First-principles data

aqueous [TiCl(OH)4]²⁻, trigonal bipyramidal, doublet by ωB97M-V/SMD//B3LYP-D4 with no outer waters → Wiberg bond order of the Ti–Cl bond 0.34, WBI_min(Ti–OH) 0.61, max Wiberg BO for Ti–hydroxo bonds 0.66